First-principles data

1. gaseous [Al(SH)3]2: PBE0-D3(BJ) shortest Al-S distance (centre to ligand) 2.186 Å, longest Al-S distance (centre to ligand) 2.372 Å, intrinsic atomic orbital charge on the central Al 0.70 e, Bader charge on the central Al 2.31 e, distance between the two central atoms 3.108 Å